First-principles data

Q: What does r2SCAN+rVV10 give for Hf2AsTe2 in #166?
A: The shear modulus of elasticity is 28.3 GPa, the elastic modulus (E) is 69.6 GPa, the transverse contraction ratio is 0.23, the ρ_calc is 8.85 g/cc, the bulk modulus under hydrostatic loading is 38.5 GPa and the universal anisotropic index is 1.8.

Q: What does r2SCAN give for Ru3ZrC in #221?
A: The reflectance at 450 nm is 56 %, the reflectance at 550 nm is 49 %, the reflectance at 633 nm is 48 % and the reflectance at 650 nm is 48 %.

Task: estimate the HSE06 result for ordered Na1.5Li0.5NpO3 in #2.
Answer: calculated E_gap 3.3 eV

Q: What does r2SCAN give for Cu3Pt4Ir in #139?
A: The Ir 5d PDOS at EF (states/eV/Ir atom) is 0.95, the Pt 5d PDOS at EF (states/eV/Pt atom) is 0.45 and the Cu 3d PDOS at EF (states/eV/Cu atom) is 0.23.

Q: What does r2SCAN give for PdNiCaAs2 in #119?
A: The imaginary dielectric function ε2 (interband only) at 0.5 eV is 45, the imaginary dielectric function ε2 (interband only) at 0.75 eV is 23, the imaginary dielectric function ε2 (interband only) at 1 eV is 14, the imaginary dielectric function ε2 (interband only) at 1.25 eV is 12, the imaginary dielectric function ε2 (interband only) at 1.5 eV is 17 and the imaginary dielectric function ε2 (interband only) at 2 eV is 10.

Q: What does r2SCAN give for WMoPt4 in P4/mmm?
A: The elastic constant C11 is 505 GPa, the elastic constant C12 is 121 GPa, the elastic constant C13 is 202 GPa, the elastic constant C33 is 426 GPa, the elastic constant C44 is 103 GPa and the elastic constant C66 is 88.6 GPa.

Q: What does r2SCAN give for CaBiO5P in #2?
A: The valence-band separation Ev1 − Ev2 is 0.44 eV.

Task: estimate the r2SCAN result for L10 FeNi in P4/mmm.
Answer: average Fe Bader charge 0.32 e and average Ni Bader charge -0.32 e

Q: What does r2SCAN give for AlOF in #14?
A: The shear modulus of elasticity is 58.2 GPa, the elastic modulus (E) is 151 GPa, the transverse contraction ratio is 0.29, the ρ_calc is 3.24 g/cc, the bulk modulus under hydrostatic loading is 103 GPa and the universal anisotropic index is 1.5.

Q: What does r2SCAN+rVV10 give for ordered K2Se0.5S0.5 in #166?
A: The E_hull is 2 meV atom⁻¹, the E_coh per atom is 2.86 eV atom⁻¹ and the ρ_calc is 2.11 g/cc.

Q: What does r2SCAN give for pyrite-type SnO2 in #205?
A: The CBM effective mass is 0.18 m₀.
Measurements on SnO2 (P42/mnm) find an electron mass of 0.3 m_e (density-of-states).

Q: What does r2SCAN give for Pd4MnMg2Sb in #166?
A: The formation energy from the elements is -0.6 eV atom⁻¹.

Q: What does r2SCAN give for Dy2Si2O7 in P-1?
A: The CBM effective mass is 0.57 m₀.

Q: What does r2SCAN+rVV10 give for Rb3PaPu3Se8 in R-3m?
A: The average volume per atom is 34 A^3/atom.

Task: estimate the HSE06 result for IrCdNa2F8 in #65.
Answer: calculated E_gap 2.2 eV

Q: What does r2SCAN give for Ir2MgGe2 in #129?
A: The imaginary dielectric function ε2 (interband only) at 0.5 eV is 39, the imaginary dielectric function ε2 (interband only) at 0.75 eV is 36, the imaginary dielectric function ε2 (interband only) at 1 eV is 26, the imaginary dielectric function ε2 (interband only) at 1.25 eV is 29, the imaginary dielectric function ε2 (interband only) at 1.5 eV is 28 and the imaginary dielectric function ε2 (interband only) at 2 eV is 20.